{"formula": "rhombohedral LuBiSe3", "sg": "R3m, no. 160", "xc": "HSE", "calculated E_gap [eV]": 1.55}
{"formula": "monoclinic Ag3SbI2F6", "sg": "C2/m, no. 12", "case": "121Sb Mössbauer spectroscopy", "xc": "r²SCAN", "Sb isomer shift relative to InSb [mm/s]": 9.64, "eQV_zz(Sb) [mm/s]": -0.77, "antimony electric field gradient (Vzz) [×10²¹ V/m²]": 1.76, "ηQ(Sb)": 0.08}
{"formula": "triclinic BaFe(CO3)2", "sg": "P-1, no. 2", "xc": "r²SCAN+U", "density-of-states mass of conduction electrons [mₑ]": 17, "Nc at 300 K [cm⁻³]": 1.8e+21, "energy separation to the next conduction band of the same spin [eV]": 0.00, "effective mass of holes [mₑ]": 8.2, "density of states effective mass of holes [mₑ]": 9.0, "effective density of states in the valence band at 300 K [cm⁻³]": 6.8e+20}
{"formula": "monoclinic ScTa6C3S6", "sg": "C2/m, no. 12", "xc": "r²SCAN", "400–700 nm absorption cross section per volume of a sphere in water in the small-particle limit [μm²/μm³]": 17, "700–1350 nm absorption cross section per volume of a sphere in water in the small-particle limit [μm²/μm³]": 9.2}
{"formula": "ZnC4N2H4I2", "sg": "P21/m", "xc": "r²SCAN+rVV10", "ΔHf [eV per atom]": -0.16}
{"formula": "tetragonal Sr2NiRhO6", "sg": "I4/m, no. 87", "xc": "r²SCAN+U", "average electron effective mass [mₑ]": 5.30}
{"formula": "monoclinic PrSBr", "sg": "P21/c, no. 14", "xc": "r²SCAN+rVV10", "effective mass of electrons at an angle of 3° to the crystallographic c axis [mₑ]": 0.46, "me* along b [mₑ]": 2.0, "conduction-band effective mass 3° off the bc-plane normal [mₑ]": 3.8}
{"formula": "tetragonal Zr5Zn2Sb", "sg": "I4/mcm, no. 140", "xc": "r²SCAN", "net spin moment with SOC [μB per formula unit]": 4.44}
{"formula": "orthorhombic LaSn4", "sg": "Imma, no. 74", "xc": "r²SCAN", "Sn 5p orbital occupancy per atom": 2.4, "barycentre of the filled part of the Sn 5p band referenced to the Fermi energy [eV]": -2.82}
{"formula": "Ho2PdGe6", "sg": "Amm2", "xc": "r²SCAN", "width of the photon-energy range with hyperbolic dispersion [eV]": 0.00, "absorptive part ε2 of the interband dielectric function averaged from 800 to 2500 nm": 44}
{"formula": "hexagonal YAuZn4", "sg": "P-6m2, no. 187", "xc": "r²SCAN", "400–700 nm absorption cross section per volume of a sphere in water in the small-particle limit [μm²/μm³]": 15, "700–1350 nm absorption cross section per volume of a sphere in water in the small-particle limit [μm²/μm³]": 6.4}
{"formula": "rhombohedral SrPt2In", "sg": "R-3m, no. 166", "xc": "r²SCAN", "calculated SOC-corrected band gap [eV]": 0.00}
{"formula": "monoclinic K4CePu3O12", "sg": "C2/m, no. 12", "xc": "r²SCAN+U", "K 3p orbital occupancy per atom": 6.0, "band center ε_3p − E_VBM of occupied K states [eV]": -12.30, "Ce 5d orbital occupancy per atom": 1.4, "band center ε_5d − E_VBM of occupied Ce states [eV]": -3.18, "Ce 4f orbital occupancy per atom": 0.9, "band center ε_4f − E_VBM of occupied Ce states [eV]": -1.86}
{"formula": "CaMo2Si2C", "sg": "P4/mmm", "xc": "r²SCAN", "perceptual lightness L*": 79, "a* value": 1, "CIELAB b*": 9, "CIELAB chroma": 9}
{"formula": "tetragonal Rh3InAl2", "sg": "P4/mmm, no. 123", "xc": "r²SCAN", "4d-projected local density of states at the Fermi level per eV per rhodium atom": 0.36, "5s-projected local density of states at the Fermi level per eV per indium atom": 0.013, "5p-projected local density of states at the Fermi level per eV per indium atom": 0.19, "3p-projected local density of states at the Fermi level per eV per aluminum atom": 0.13}
{"formula": "triclinic C8H14N4O", "sg": "P-1, no. 2", "xc": "r²SCAN+rVV10", "atomic volume [Å³ per atom]": 8.3}
{"formula": "hexagonal Y4C2TeS", "sg": "P-6m2, no. 187", "xc": "r²SCAN", "perceptual lightness L*": 64, "a* value": -4, "CIELAB b*": 3, "CIELAB chroma": 5}
{"formula": "rhombohedral Ti3Ni4Zn", "sg": "R-3m, no. 166", "xc": "r²SCAN", "reflectance (λ = 450 nm) [%]": 50, "reflectance (λ = 550 nm) [%]": 46, "reflectance (λ = 633 nm) [%]": 41, "reflectance (λ = 650 nm) [%]": 41}
{"formula": "monoclinic RbKGeSeS2", "sg": "C2/m, no. 12", "xc": "r²SCAN+rVV10", "Rb 4p orbital occupancy per atom": 6.0, "band center ε_4p − E_VBM of occupied Rb states [eV]": -10.15, "K 3p orbital occupancy per atom": 6.0, "band center ε_3p − E_VBM of occupied K states [eV]": -12.93, "Ge 4s orbital occupancy per atom": 1.2, "band center ε_4s − E_VBM of occupied Ge states [eV]": -9.58}
{"formula": "rhombohedral Cd3SnCl8", "sg": "R-3m, no. 166", "xc": "r²SCAN+rVV10", "valence-band separation Ev1 − Ev2 [eV]": 1.44}
{"formula": "Cr2GaC", "sg": "R-3m", "xc": "r²SCAN", "largest local spin moment inside an integration sphere [Bohr magnetons]": 1.88}
{"formula": "tetragonal Sr2IrCu3Ge4", "sg": "P-4m2, no. 115", "xc": "r²SCAN", "DOS(EF) (with SOC) [per eV per atom]": 0.40}
{"formula": "tetragonal ZrTiSe", "sg": "P4/nmm, no. 129", "xc": "r²SCAN", "elastic constant C11 [GPa]": 158, "elastic constant C12 [GPa]": 97.6, "elastic constant C13 [GPa]": 59.0, "elastic constant C33 [GPa]": 84.9, "elastic constant C44 [GPa]": 37.4, "elastic constant C66 [GPa]": 107}
{"formula": "orthorhombic CsBi3S5", "sg": "Pnma, no. 62", "xc": "r²SCAN+rVV10 shifted to the HSE06 gap", "calculated offset of the absorption onset above the band gap [eV]": 0.21, "energy at which direct absorption first reaches 10 per micrometre [eV]": 2.58, "α_direct at λ = 589 nm [per μm]": 0.25, "ideal PCE at 0.5 μm absorber thickness (direct transitions only) [%]": 16.6}
{"formula": "trigonal PuBrCl", "sg": "P3m1, no. 156", "xc": "r²SCAN+rVV10", "mean net atomic charge of Pu from Bader analysis [e]": 1.46, "mean net atomic charge of Br from Bader analysis [e]": -0.70, "mean net atomic charge of Cl from Bader analysis [e]": -0.76}
{"formula": "tetragonal Sc9HfZr2", "sg": "P4/mmm, no. 123", "xc": "r²SCAN", "Sc 3d orbital occupancy per atom": 1.8, "barycentre of the filled part of the Sc 3d band referenced to the Fermi energy [eV]": -0.91, "Hf 5d orbital occupancy per atom": 3.2, "barycentre of the filled part of the Hf 5d band referenced to the Fermi energy [eV]": -0.97, "Zr 4d orbital occupancy per atom": 3.4, "barycentre of the filled part of the Zr 4d band referenced to the Fermi energy [eV]": -0.92}
{"formula": "orthorhombic Cu4AuSi", "sg": "Imma, no. 74", "xc": "r²SCAN", "real part of the dielectric function at 633 nm": -16, "optical dielectric constant (imaginary part, 633 nm)": 12}
{"formula": "orthorhombic La4Al5Br2", "sg": "Cmmm, no. 65", "xc": "r²SCAN", "ε2 at 0.5 eV excluding the intraband (Drude) term": 33, "ε2 at 0.75 eV excluding the intraband (Drude) term": 29, "ε2 at 1 eV excluding the intraband (Drude) term": 22, "ε2 at 1.25 eV excluding the intraband (Drude) term": 16, "ε2 at 1.5 eV excluding the intraband (Drude) term": 16, "ε2 at 2 eV excluding the intraband (Drude) term": 13}
{"formula": "trigonal Hf3TaC2As2", "sg": "P3m1, no. 156", "xc": "r²SCAN", "ε2 at 3 eV excluding the intraband (Drude) term": 12, "ε2 at 5 eV excluding the intraband (Drude) term": 10}
{"formula": "tetragonal LaAg4In2", "sg": "I4/mmm, no. 139", "xc": "r²SCAN", "unscreened intraband plasma energy [eV]": 4.41, "minimum unscreened ħω_p over polarizations [eV]": 4.21, "lowest plasmon excitation energy [eV]": 9.92, "plasmonic quality factor −ε1/ε2 at 633 nm": 0.23, "solar absorptance αs (opaque) [%]": 37, "luminous transmittance of a 10 nm thick film [%]": 21}
{"formula": "hexagonal HfN", "sg": "P63/mmc, no. 194", "xc": "r²SCAN", "DOS at EF [per eV per atom]": 0.22}
{"formula": "tetragonal SrSiN2", "sg": "I-42d, no. 122", "xc": "r²SCAN", "Si 3p orbital occupancy per atom": 1.2, "band center ε_3p − E_VBM of occupied Si states [eV]": -4.42, "N 2p orbital occupancy per atom": 4.7, "band center ε_2p − E_VBM of occupied N states [eV]": -2.46}